First-principles data

Within MACE-MPA-0 (machine-learned potential), HfGeSi4N8 (I-4) (remark: doubtful: the cell and its end members may not have kept one structure) is found to have a mixing energy relative to GeSi₂N₄ and HfSi₂N₄ in the I-42d structure of 46.38 meV atom⁻¹.